Simulation summary

an extra F atom in amorphous TaC, in one cell, at the most stable site, with nearby atoms Ta 2.20, Ta 2.20, Ta 2.21 Å away by r²SCAN (remark: a most stable site has a host atom moved to another place, and a lower one may have been missed; a learned potential made the glass) -> vibrational frequency of F in the fixed host (lowest of three modes) 157 cm⁻¹, vibrational frequency of F in the fixed host (middle of three modes) 313 cm⁻¹, vibrational frequency of F in the fixed host (highest of three modes) 423 cm⁻¹
subsurface interstitial F under the Si/Ti-terminated TiSi(210) surface, axes b < c < a, the most weakly bound atom of an adsorbed layer of 10.3 F atoms/nm² (10 per cell), with the others left on the surface, most stable site 2.15 to 4.3 Å deep by rev-vdW-DF2 -> vibrational frequency of F in the fixed host (lowest of three modes) 246 cm⁻¹, vibrational frequency of F in the fixed host (middle of three modes) 312 cm⁻¹, vibrational frequency of F in the fixed host (highest of three modes) 374 cm⁻¹
transition state for F diffusion into Co/Si-terminated CoSi2(110), most weakly bound F adatom at a coverage of 9.9 atoms/nm² (8 per cell), the rest remaining adsorbed, between its most stable surface site and its most stable subsurface site within 2.15 Å of the surface by rev-vdW-DF2 (remark: the layer reconstructs the surface, and other reconstructions may be lower; the saddle leads to a state with another adatom moved) -> vibrational frequency of F in the fixed host (lower of two modes across the path) 240 cm⁻¹, vibrational frequency of F in the fixed host (higher of two modes across the path) 538 cm⁻¹
the transition state for diffusion of F into the Mo(100) surface, the most weakly bound atom of an adsorbed layer of 10.1 F atoms/nm² (8 per cell), with the others left on the surface, between its most stable site up to 2.15 Å deep and that 2.15 to 4.3 Å deep by rev-vdW-DF2 -> vibrational frequency of F in the fixed host (lower of two modes across the path) 456 cm⁻¹, vibrational frequency of F in the fixed host (higher of two modes across the path) 574 cm⁻¹
Pd(111) with F at the transition state for inward diffusion, 1.7 F per nm², connecting the most stable surface site and the most stable site between 2.15 and 4.3 Å deep by rev-vdW-DF2 (remark: the saddle leads to a state with a displaced host atom) -> vibrational frequency of F in the fixed host (lower of two modes across the path) 284 cm⁻¹, vibrational frequency of F in the fixed host (higher of two modes across the path) 398 cm⁻¹
interstitial fluorine just below the copper (111) surface, F adlayer at 5.9 at./nm² (3 at./cell), most weakly held atom buried at its energetically preferred site 2.15–4.3 Å down, rest of the layer still on the surface by rev-vdW-DF2 (remark: a host atom moved far off its site; metastable, as a structure with a displaced host atom lies lower) -> vibrational frequency of F in the fixed host (lowest of three modes) 191 cm⁻¹, vibrational frequency of F in the fixed host (middle of three modes) 197 cm⁻¹, vibrational frequency of F in the fixed host (highest of three modes) 326 cm⁻¹
transition state for F diffusion into Si/Ti-terminated Ti5Si3(0001), most weakly bound F adatom at a coverage of 4.2 atoms/nm² (2 per cell), the rest remaining adsorbed, between its most stable surface site and its most stable subsurface site within 2.15 Å of the surface by rev-vdW-DF2 (remark: the saddle leads to a state with another adatom moved) -> vibrational frequency of F in the fixed host (lower of two modes across the path) 366 cm⁻¹, vibrational frequency of F in the fixed host (higher of two modes across the path) 405 cm⁻¹
transition state for diffusion of F into the Ru/Si-terminated CsCl-type RuSi(110) surface, F coverage 1.4 × 10¹⁴ cm⁻², lowest-energy adsorption site ↔ lowest-energy subsurface site no deeper than 2.15 Å by rev-vdW-DF2 (remark: rough, as the saddle is mainly a motion of other atoms; the saddle leads to a state with a displaced host atom) -> vibrational frequency of F in the fixed host (lower of two modes across the path) 264 cm⁻¹, vibrational frequency of F in the fixed host (higher of two modes across the path) 588 cm⁻¹